First-principles data

Within DFT (PBE), ordered Sc0.5Al0.5N (R-3m) is found to have a formation energy of -1.49 eV/atom.
La2CoHfO6 (Fm-3m) was studied in r2SCAN meta-GGA (remark: not the ground state; doubtful: it includes the strain energy of another functional's geometry), where its formation energy equals -3.15 eV/atom.
ordered Cd0.5Hg0.5Te (R3m) was studied in PBE+D3+SOC, where its formation energy equals -0.22 eV/atom.
Within revPBE, ordered PdSi0.25Ge0.75 (Pm) (remark: doubtful: it includes the strain energy of another functional's geometry) is found to have a formation energy of -0.44 eV/atom.
Within DFT (PBEsol), GeGaSbSe4 (I-4m2) is found to have a formation energy of -0.21 eV/atom.
LiZn (Pm-3m) was studied in revPBE, where its formation energy equals -0.14 eV/atom.
Within PET-OMat-S (machine-learned potential), In4GaAlSb6 (Pm) is found to have a formation energy of -0.11 eV/atom.
AlGaO3 (Pm-3m) was studied in r²SCAN+rVV10, where its formation energy equals -1.76 eV/atom.